First-principles data

CoO2S2Sr2Zn (P3m1, #156) | r2SCAN | volume: 18.9 Å³ per atom
Al2Lu6O (Fm-3m, #225) | MACE-MPA-0 (machine-learned potential) | shear modulus (Hill average): 39.01 GPa | Young's modulus (Hill average): 99.08 GPa | elastic constant C11: 107.8 GPa | elastic constant C12: 53.73 GPa | elastic constant C44: 49.90 GPa | Poisson's ratio (Hill average): 0.270
Pt3Se2 (R32, #155) | HSEsol (remark: without LO-TO splitting) | highest zone-center phonon: 217 cm⁻¹
Co4Pt3 (Imm2, #44) | PBEsol | magnetic moment: 1.15 μB per atom
Lu2SSe2 (Immm), -2% uniaxial strain along [001] | SevenNet-0 (machine-learned potential) | energy relative to the unstrained cell: 1.824 meV/atom | uniaxial stress, positive in tension: -1.078 GPa
C7H10O5 (P1), at 2 GPa | HSE06+D3(BJ) | calculated smallest direct gap: 6.623 eV
NiCo3Si8 (Cmmm), -2.4% biaxial strain in the (001) plane, other dimensions held | TPSS | density of states within about 0.4 eV of the Fermi level: 0.260 states/eV per atom
CaCuBi (P63mc) | PBEsol | bulk modulus: 54 GPa